{"compound": "LaAu3SiAl", "space_group": "P2/m, monoclinic", "system": "uniaxial strain ε = -1.5% along [100]", "method": "DFT (PBE)", "maximum first-shell bond length around lanthanum [Å]": 3.636, "average Poisson strain [%]": 0.487}
{"compound": "zirconium titanium nickel silicide ZrTiNi2Si4", "space_group": "Pm, monoclinic", "system": "(010)-plane biaxial strain: +4.5%, cell clamped out of plane", "method": "DFT-LDA", "average nearest-neighbour interatomic distance [Å]": 2.440, "min. Ni–1NN distance [Å]": 2.348, "maximum first-shell bond length around nickel [Å]": 2.742}
{"compound": "Mg2Co", "space_group": "P6222", "method": "SevenNet-l3i5 (machine-learned potential)", "remark": "without LO-TO splitting", "top zone-centre optical mode [cm⁻¹]": 266}
{"compound": "tungsten molybdenum selenide WMo3Se8", "space_group": "Imm2, orthorhombic", "system": "-0.8% equibiaxial strain in (010)", "method": "GFN1-xTB (tight binding)", "calculated electronic band gap [eV]": 1.38}
{"compound": "NbCoAl", "space_group": "Amm2", "system": "+1% uniaxial strain along [010], other dimensions held", "method": "DFT (PBE)", "DOS near E_F (about ±0.4 eV) [states/eV per atom]": 0.946}
{"compound": "Ca2Cr2GeO7", "space_group": "P-42_1m, tetragonal", "method": "PBE+U", "a-axis lattice constant [Å]": 7.828, "lattice constant c [Å]": 5.483}
{"compound": "hafnium tungsten nitride HfWN2", "space_group": "Ama2, orthorhombic", "method": "RPBE", "remark": "doubtful: it includes the strain energy of another functional's geometry", "formation enthalpy [eV per atom]": -0.98}
{"compound": "Mn2ZnAl intermetallic", "space_group": "P4/mmm, tetragonal", "method": "SCAN", "DOS near E_F (about ±0.2 eV) [states/eV per atom]": 0.538, "mean Fermi velocity ⟨v_F⟩ [10⁵ m/s]": 4.168, "spin polarisation of the electronic states near the Fermi level [%]": -49.77, "largest local magnetic moment (spin contribution) [μB]": 3.003}
{"compound": "ZrVCSi", "space_group": "R3m, rhombohedral", "method": "r2SCAN meta-GGA", "mean atomic volume [Å^3/atom]": 13.9}
{"compound": "Ti2SiGe", "space_group": "Pmmm, orthorhombic", "system": "uniaxial strain ε = +0.8% along [100]", "method": "DFT (PBEsol)", "maximum first-shell bond length around titanium [Å]": 2.866, "average Poisson strain [%]": -0.371}
{"compound": "tantalum tungsten sulfide TaW3S8", "space_group": "P-6m2, hexagonal", "method": "PBE+D3(BJ)", "a-axis lattice constant [Å]": 3.190, "lattice constant c [Å]": 24.12, "mass density [g cm⁻³]": 7.723, "average nearest-neighbour interatomic distance [Å]": 2.422}
{"compound": "27R-SiC", "system": "+1% equibiaxial strain in (0001)", "method": "Vashishta (force field)", "E_strain [meV/atom]": 2.852, "average of the two in-plane principal stresses (tension taken as positive) [GPa]": 4.339}